When the (100) surface of Hf4Fe4Ge7 (I4/mmm) is calculated with r²SCAN (remark: on the Ge side of (100), with the saddle 0.92 eV below the gas), the r2SCAN activation energy for H₂O dissociation from the gas phase is 0.00 eV.
When tetragonal NiPdTe(001) surface (P4/nmm, No. 129) is calculated with r²SCAN (remark: on (001), next to Pd), the r2SCAN activation energy for H₂O dissociation from the gas phase is 1.72 eV, the kinetic barrier to dissociation of surface-bound H₂O with the r2SCAN meta-GGA is 1.98 eV and the E_TS(H₂O dissociation, r²SCAN) is 1.722 eV.